First-principles data

Task: estimate the PBE result for NiRu3Si8 in Pm-3m (on the lattice of Co3NiSi8).
Answer: density of states N(E) averaged over approximately E_F ± 0.4 eV 0.389 states/eV per atom

Q: What does r²SCAN give for GeBi2Ga2Te7 in P-3m1 (on the lattice of GeBi2Sb2Te7)?
A: The density of states N(E) averaged over approximately E_F ± 0.4 eV is 0.289 states/eV per atom.

Q: What does PBEsol give for spinel tricobalt tetrasulfide ((001)-plane biaxial strain: +2%)?
A: The density of states N(E) averaged over approximately E_F ± 0.4 eV is 0.633 states/eV per atom, the E(ε) − E(0) is 6.892 meV atom⁻¹ and the half-trace of the in-plane stress tensor (compression negative) is 3.929 GPa.

Q: What does rev-vdW-DF2 give for ordered PdTe0.5Se1.5 in Pc?
A: The density of states N(E) averaged over approximately E_F ± 0.4 eV is 0.581 states/eV per atom.

Q: What does r²SCAN give for Zr5Sn3 in P63/mcm (remark: doubtful: the average over energy may be far from the value at the Fermi level itself, and can even change the other way)?
A: The density of states N(E) averaged over approximately E_F ± 0.4 eV is 0.578 states/eV per atom.

Task: estimate the PBE result for Ti3W2Al11 in P4mm (remark: doubtful: the average over energy may be far from the value at the Fermi level itself, and can even change the other way).
Answer: density of states N(E) averaged over approximately E_F ± 0.4 eV 0.416 states/eV per atom

Q: What does r2SCAN+rVV10 give for Li3Fe3TeO8 in R-3m (+1.6% uniaxial deformation along [0001]) (remark: doubtful)?
A: The density of states N(E) averaged over approximately E_F ± 0.4 eV is 0.235 states/eV per atom and the spin polarisation of the electronic states near the Fermi level is -99.98 %.

Task: estimate the r²SCAN result for NbW3Se8 in Pmm2 ((010)-plane biaxial strain: -2%) (remark: doubtful).
Answer: density of states N(E) averaged over approximately E_F ± 0.4 eV 0.265 states/eV per atom

Q: What does PBEsol give for Rh5PtB6 in R32 (-1% biaxial strain in the (0001) plane) (remark: doubtful)?
A: The density of states N(E) averaged over approximately E_F ± 0.4 eV is 0.236 states/eV per atom.

Task: estimate the PBEsol result for Zr4AlN3 in P63/mmc (under 5 GPa).
Answer: density of states N(E) averaged over approximately E_F ± 0.4 eV 0.247 states/eV per atom

Task: estimate the r²SCAN result for RuIrO4 in P21/c (-3% biaxial strain in the (001) plane).
Answer: density of states N(E) averaged over approximately E_F ± 0.4 eV 0.535 states/eV per atom, E(ε) − E(0) 29.62 meV atom⁻¹ and half-trace of the in-plane stress tensor (compression negative) -16.40 GPa

Task: estimate the PBEsol result for Mn3Co2NiSi6 in Cmmm (at the lattice parameters of Mn3Co2NiGe6).
Answer: density of states N(E) averaged over approximately E_F ± 0.4 eV 0.648 states/eV per atom, spin polarisation of the electronic states near the Fermi level 20.73 % and highest spin moment of any atom 1.663 μ_B

Q: What does WC give for NaEuZn2 in P4/mmm?
A: The density of states N(E) averaged over approximately E_F ± 0.4 eV is 1.065 states/eV per atom and the highest spin moment of any atom is 6.750 μ_B.

Q: What does r²SCAN give for TaWMoP3 in P-6m2 (P-6m2 chemical order, 14% hetero-pairs)?
A: The density of states N(E) averaged over approximately E_F ± 0.4 eV is 0.401 states/eV per atom and the configurational energy (P3m1 ordering taken as zero) is -1.032 meV atom⁻¹.

Q: What does PBE give for TaMoN2 in P-6?
A: The density of states N(E) averaged over approximately E_F ± 0.4 eV is 0.522 states/eV per atom.

In the lab, SrFeO3 (perovskite, Pm-3m) shows an ordered moment of 2.7 μB (for Fe, 77 K, helical spin structure).
Task: estimate the PBE result for cubic perovskite SrFeO3 in Pm-3m (spins alternating (110) planes).
Answer: density of states N(E) averaged over approximately E_F ± 0.4 eV 0.288 states/eV per atom, highest spin moment of any atom 2.930 μ_B and total energy with respect to the ferromagnetically initialised solution 152.8 meV per Fe atom

Q: What does PBEsol give for NbS2 (niobium disulfide) in I41/a?
A: The density of states N(E) averaged over approximately E_F ± 0.4 eV is 0.388 states/eV per atom.

Q: What does PBEsol give for BaSrRu2O6 in Pmma (Pmma chemical order, 67% hetero-pairs) (remark: doubtful)?
A: The density of states N(E) averaged over approximately E_F ± 0.4 eV is 0.826 states/eV per atom.

Task: estimate the rev-vdW-DF2 result for W2Sn2SeTe7 in Pm.
Answer: density of states N(E) averaged over approximately E_F ± 0.4 eV 0.542 states/eV per atom

Q: What does r²SCAN give for Cu2CdSnO4 in P312 ((10-10)-plane biaxial strain: +3%, cell clamped out of plane)?
A: The density of states N(E) averaged over approximately E_F ± 0.4 eV is 0.169 states/eV per atom.

Task: estimate the PBEsol result for PdNi6In5 in Imm2 ((001)-plane biaxial strain: +1%).
Answer: density of states N(E) averaged over approximately E_F ± 0.4 eV 0.615 states/eV per atom, E(ε) − E(0) 1.951 meV atom⁻¹ and half-trace of the in-plane stress tensor (compression negative) 1.973 GPa

Q: What does LDA give for HfZr2N3 in P2/m?
A: The density of states N(E) averaged over approximately E_F ± 0.4 eV is 0.321 states/eV per atom.

Q: What does TPSS give for RuCo2NiSi8 in C2/m (remark: doubtful: the average over energy may be far from the value at the Fermi level itself, and can even change the other way)?
A: The density of states N(E) averaged over approximately E_F ± 0.4 eV is 0.365 states/eV per atom.

Task: estimate the PBE result for Cu3PO4F3 in R3 (on the lattice of Sn3PO4F3).
Answer: density of states N(E) averaged over approximately E_F ± 0.4 eV 0.515 states/eV per atom

Task: estimate the PBE result for CoAl (cobalt aluminide) in P63/mmc (spin-paired calculation).
Answer: density of states N(E) averaged over approximately E_F ± 0.4 eV 0.983 states/eV per atom

Task: estimate the PBE result for WS3 (tungsten trisulfide) in P6/mmm (under 6 GPa).
Answer: density of states N(E) averaged over approximately E_F ± 0.4 eV 0.525 states/eV per atom

Q: What does PBEsol give for CaMg in Pm-3m?
A: The density of states N(E) averaged over approximately E_F ± 0.4 eV is 0.839 states/eV per atom.

Task: estimate the PBE result for YTi4Cu3O12 in Im-3 (-0.8% uniaxial deformation along [111]).
Answer: density of states N(E) averaged over approximately E_F ± 0.4 eV 0.199 states/eV per atom, highest spin moment of any atom 0.425 μ_B, E(ε) − E(0) 0.540 meV atom⁻¹ and σ_uniaxial (tensile > 0) -1.942 GPa

Q: What does PBE give for Sr4Cd4Pb3Te3 in Cm (-4.5% biaxial strain in the (001) plane, other dimensions held)?
A: The density of states N(E) averaged over approximately E_F ± 0.4 eV is 0.319 states/eV per atom, the E(ε) − E(0) is 28.42 meV atom⁻¹ and the half-trace of the in-plane stress tensor (compression negative) is -3.254 GPa.

Q: What does LDA give for ordered NiSi0.125Ge0.875 in Pm ((001)-plane biaxial strain: +1.6%) (remark: doubtful: the average over energy may be far from the value at the Fermi level itself, and can even change the other way)?
A: The density of states N(E) averaged over approximately E_F ± 0.4 eV is 0.300 states/eV per atom.

Task: estimate the SCAN result for AlGaNSb in Pc.
Answer: density of states N(E) averaged over approximately E_F ± 0.4 eV 0.114 states/eV per atom

Task: estimate the rSCAN result for WMnFe4 in P63mc.
Answer: density of states N(E) averaged over approximately E_F ± 0.4 eV 0.662 states/eV per atom, spin polarisation of the electronic states near the Fermi level -12.32 % and highest spin moment of any atom 3.395 μ_B